A Ga atom (bonded to 4 O at 1.83 to 1.96 Å) in a-InGaZnO4 (cooling rate 270 K/ps) (defect-free, quenched sample 3) was studied in LAK on r²SCAN geometries (remark: such values missed their lab check; a learned potential made the glass), where its nuclear quadrupole coupling constant C_Q of ⁷¹Ga equals 20.0 MHz.